Calculated properties

* monoclinic ordered Ga0.125Al0.875N (Cm), substitutional Co impurity at the Al site (Co_Al), an ordered alloy, on the 2a site with 4 N neighbours at a mean 1.90 Å, with the pure elements as reservoirs: hybrid DFT (HSE06) (remark: a hybrid suits this metal reservoir poorly; not checked against measurements) formation energy for EF in the middle of the band gap 3.36 eV, thermodynamically stable charge state at EF = E_VBM + Eg/2 -1 e, E_form at the VBM (q = +1) 3.52 eV, E_form at the VBM (q = 0) 3.98 eV, E_form at the VBM (q = -1) 5.98 eV
* α-quartz SiO2 (P3221), interstitial Ag, with the pure elements as reservoirs: rev-vdW-DF2 with HSE06 band edges (remark: a lower state may be missing; not checked against measurements) formation energy for EF in the middle of the band gap 2.65 eV, thermodynamically stable charge state at EF = E_VBM + Eg/2 1 e
* yttrium aluminum garnet (Y3Al5O12), substitutional P impurity at the Al site (P_Al), on the 24d site with 4 O neighbours at a mean 1.77 Å, with the pure elements as reservoirs: rev-vdW-DF2 with HSE06 band edges (remark: not checked against measurements) formation energy for EF in the middle of the band gap 2.19 eV, thermodynamically stable charge state at EF = E_VBM + Eg/2 2 e
* cuprite dicopper oxide, substitutional Sn impurity at the Cu site (Sn_Cu), with the pure elements as reservoirs: rev-vdW-DF2 with HSE06 band edges (remark: not converged with the cell's size; not checked against measurements) formation energy for EF in the middle of the band gap 0.40 eV, thermodynamically stable charge state at EF = E_VBM + Eg/2 1 e
* monoclinic arsenic(III) selenide, Si interstitial (Si_i), with the pure elements as reservoirs: r2SCAN+rVV10 with HSE06 band edges (remark: a lower state may be missing; not checked against measurements) formation energy for EF in the middle of the band gap 0.74 eV, thermodynamically stable charge state at EF = E_VBM + Eg/2 0.00 e
* zinc-blende InP (F-43m), I on P's site, with the pure elements as reservoirs: hybrid DFT (HSE06) (remark: not checked against measurements) formation energy for EF in the middle of the band gap 0.77 eV, thermodynamically stable charge state at EF = E_VBM + Eg/2 2 e, E_form at the VBM (q = +2) -0.64 eV
* zinc-blende cadmium(II) sulfide, substitutional Ta impurity at the Cd site (Ta_Cd), with the pure elements as reservoirs: hybrid DFT (HSE06) (remark: a hybrid suits this metal reservoir poorly; not checked against measurements) formation energy for EF in the middle of the band gap 0.33 eV, thermodynamically stable charge state at EF = E_VBM + Eg/2 3 e, E_form at the VBM (q = +3) -2.83 eV, E_form at the VBM (q = +2) -1.76 eV, E_form at the VBM (q = +1) -0.27 eV
* anatase titania, Si interstitial (Si_i), with the pure elements as reservoirs: hybrid DFT (HSE06) (remark: a lower state may be missing; not checked against measurements) formation energy for EF in the middle of the band gap -7.90 eV, thermodynamically stable charge state at EF = E_VBM + Eg/2 4 e, E_form at the VBM (q = +4) -15.27 eV
* LiNbO3-type lithium tantalate, substitutional Ru impurity at the Li site (Ru_Li), with the pure elements as reservoirs: r2SCAN with HSE06 band edges (remark: not checked against measurements) formation energy for EF in the middle of the band gap 3.39 eV, thermodynamically stable charge state at EF = E_VBM + Eg/2 2 e
* zinc-blende aluminum arsenide, Ru interstitial (Ru_i), with the pure elements as reservoirs: rev-vdW-DF2 with HSE06 band edges (remark: a lower state may be missing; not checked against measurements) formation energy for EF in the middle of the band gap 2.43 eV, thermodynamically stable charge state at EF = E_VBM + Eg/2 1 e
* Pb2ZrTiO6 (R3m), interstitial N, with the pure elements as reservoirs: hybrid DFT (HSE06) (remark: a lower state may be missing; not checked against measurements) formation energy for EF in the middle of the band gap 3.70 eV, thermodynamically stable charge state at EF = E_VBM + Eg/2 -1 e, E_form at the VBM (q = +3) -0.81 eV, E_form at the VBM (q = 0) 3.93 eV, E_form at the VBM (q = -1) 5.67 eV
* tetragonal ordered Ge0.25Si0.75 (P-4m2), substitutional B impurity at the Ge site (B_Ge), an ordered alloy, with the pure elements as reservoirs: hybrid DFT (HSE06) (remark: not checked against measurements) formation energy for EF in the middle of the band gap 0.67 eV, thermodynamically stable charge state at EF = E_VBM + Eg/2 -1 e, E_form at the VBM (q = -1) 1.13 eV
* rhombohedral barium titanium oxide, substitutional Cu impurity at the Ti site (Cu_Ti), with the pure elements as reservoirs: r2SCAN with HSE06 band edges (remark: not checked against measurements) formation energy for EF in the middle of the band gap 8.82 eV, thermodynamically stable charge state at EF = E_VBM + Eg/2 -2 e
* zeta-niobia, substitutional Ti impurity at the Nb site (Ti_Nb), with the pure elements as reservoirs: r2SCAN with HSE06 band edges (remark: not checked against measurements) formation energy for EF in the middle of the band gap 0.48 eV, thermodynamically stable charge state at EF = E_VBM + Eg/2 -1 e
* CuAu-I Ga0.5Al0.5As, substitutional Zn impurity at the Al site (Zn_Al), an ordered alloy, with the pure elements as reservoirs: hybrid DFT (HSE06) (remark: not checked against measurements) formation energy for EF in the middle of the band gap 0.72 eV, thermodynamically stable charge state at EF = E_VBM + Eg/2 -1 e, E_form at the VBM (q = 0) 1.42 eV, E_form at the VBM (q = -1) 1.65 eV
* alpha-Al2O3 (R-3c), interstitial N, with the pure elements as reservoirs: rev-vdW-DF2 with HSE06 band edges (remark: a lower state may be missing; not checked against measurements) formation energy for EF in the middle of the band gap 6.91 eV, thermodynamically stable charge state at EF = E_VBM + Eg/2 -1 e
* triclinic ordered Hf0.5Zr0.5O2 (P-1), substitutional P impurity at the Zr site (P_Zr), an ordered alloy, with the pure elements as reservoirs: hybrid DFT (HSE06) (remark: a hybrid suits this metal reservoir poorly; not checked against measurements) formation energy for EF in the middle of the band gap 6.32 eV, thermodynamically stable charge state at EF = E_VBM + Eg/2 1 e, E_form at the VBM (q = +1) 3.60 eV, E_form at the VBM (q = -1) 10.04 eV
* zinc-blende Ge0.5Si0.5, substitutional O impurity at the Ge site (O_Ge), with the pure elements as reservoirs: hybrid DFT (HSE06) (remark: not checked against measurements) formation energy for EF in the middle of the band gap -0.16 eV, thermodynamically stable charge state at EF = E_VBM + Eg/2 0.00 e, E_form at the VBM (q = 0) -0.16 eV, E_form at the VBM (q = -1) 0.41 eV
* ferroelectric LiNbO3 (R3c), Sn on Nb's site, with the pure elements as reservoirs: r2SCAN with HSE06 band edges (remark: not checked against measurements) formation energy for EF in the middle of the band gap 5.01 eV, thermodynamically stable charge state at EF = E_VBM + Eg/2 -1 e
* c-boron arsenide, Zn interstitial (Zn_i), with the pure elements as reservoirs: hybrid DFT (HSE06) (remark: a lower state may be missing; not checked against measurements) formation energy for EF in the middle of the band gap 5.65 eV, thermodynamically stable charge state at EF = E_VBM + Eg/2 2 e, E_form at the VBM (q = +2) 3.82 eV, E_form at the VBM (q = +1) 4.99 eV, E_form at the VBM (q = 0) 6.58 eV
* zinc-blende GaAs (F-43m), interstitial Ag, with the pure elements as reservoirs: rev-vdW-DF2 with HSE06 band edges (remark: a lower state may be missing; not checked against measurements) formation energy for EF in the middle of the band gap 2.09 eV, thermodynamically stable charge state at EF = E_VBM + Eg/2 1 e
* bixbyite indium sesquioxide, Ta interstitial (Ta_i), with the pure elements as reservoirs: r2SCAN with HSE06 band edges (remark: a lower state may be missing; an unsure finite-size correction; not checked against measurements) formation energy for EF in the middle of the band gap -4.00 eV, thermodynamically stable charge state at EF = E_VBM + Eg/2 5 e
* cubic Dy2O3 (dysprosium(III) oxide) (Ia-3), substitutional Zr impurity at the Dy site (Zr_Dy), on the 8a site with 6 O neighbours at a mean 2.28 Å, with the pure elements as reservoirs: hybrid DFT (HSE06) (remark: a lower state may be missing; a hybrid suits this metal reservoir poorly; the guest's 4f shell is frozen; not checked against measurements) formation energy for EF in the middle of the band gap -0.90 eV, thermodynamically stable charge state at EF = E_VBM + Eg/2 1 e, E_form at the VBM (q = +1) -3.64 eV, E_form at the VBM (q = 0) 1.44 eV, E_form at the VBM (q = -1) 6.84 eV
* zinc-blende GaSb (F-43m), Cu on Ga's site, with the pure elements as reservoirs: rev-vdW-DF2 with HSE06 band edges (remark: an unsure finite-size correction; not checked against measurements) formation energy for EF in the middle of the band gap 0.83 eV, thermodynamically stable charge state at EF = E_VBM + Eg/2 -2 e
* 3C-silicon carbide, substitutional Ti impurity at the Si site (Ti_Si), with the pure elements as reservoirs: hybrid DFT (HSE06) (remark: a hybrid suits this metal reservoir poorly; not checked against measurements) formation energy for EF in the middle of the band gap 1.04 eV, thermodynamically stable charge state at EF = E_VBM + Eg/2 0.00 e, E_form at the VBM (q = 0) 1.04 eV
* trigonal tellurium, As interstitial (As_i), with the pure elements as reservoirs: rev-vdW-DF2 with HSE06 band edges (remark: an unsure finite-size correction; a lower state may be missing; not checked against measurements) formation energy for EF in the middle of the band gap 1.56 eV, thermodynamically stable charge state at EF = E_VBM + Eg/2 1 e
* tetragonal ZrSiO4 (zirconium orthosilicate) (I41/amd), substitutional F impurity at the O site (F_O), with the pure elements as reservoirs: hybrid DFT (HSE06) (remark: not checked against measurements) formation energy for EF in the middle of the band gap -0.07 eV, thermodynamically stable charge state at EF = E_VBM + Eg/2 1 e, E_form at the VBM (q = +1) -3.29 eV, E_form at the VBM (q = -1) 7.57 eV
* cubic boron nitride, F interstitial (F_i), with the pure elements as reservoirs: hybrid DFT (HSE06) (remark: a lower state may be missing; not checked against measurements) formation energy for EF in the middle of the band gap 8.77 eV, thermodynamically stable charge state at EF = E_VBM + Eg/2 0.00 e, E_form at the VBM (q = +1) 5.95 eV, E_form at the VBM (q = 0) 8.77 eV, E_form at the VBM (q = -1) 12.52 eV
* macedonite (lead titanium oxide), substitutional Zn impurity at the Ti site (Zn_Ti), with the pure elements as reservoirs: hybrid DFT (HSE06) (remark: a hybrid suits this metal reservoir poorly; not checked against measurements) formation energy for EF in the middle of the band gap 5.67 eV, thermodynamically stable charge state at EF = E_VBM + Eg/2 -2 e, E_form at the VBM (q = -2) 8.81 eV
* ferroelectric orthorhombic hafnium dioxide, substitutional K impurity at the Hf site (K_Hf), with the pure elements as reservoirs: r2SCAN with HSE06 band edges (remark: not converged with the cell's size; not checked against measurements) formation energy for EF in the middle of the band gap 7.99 eV, thermodynamically stable charge state at EF = E_VBM + Eg/2 -3 e
* ZrO2 (P42/nmc), interstitial K, with the pure elements as reservoirs: rev-vdW-DF2 with HSE06 band edges (remark: a lower state may be missing; not checked against measurements) formation energy for EF in the middle of the band gap 4.38 eV, thermodynamically stable charge state at EF = E_VBM + Eg/2 1 e
* cubic boron phosphide, F interstitial (F_i), with the pure elements as reservoirs: hybrid DFT (HSE06) (remark: a lower state may be missing; not checked against measurements) formation energy for EF in the middle of the band gap 1.68 eV, thermodynamically stable charge state at EF = E_VBM + Eg/2 1 e, E_form at the VBM (q = +1) 0.69 eV, E_form at the VBM (q = 0) 1.82 eV, E_form at the VBM (q = -1) 3.41 eV